Within PBEsol, HfOS in P213 is found to have a bulk modulus K of 154 GPa.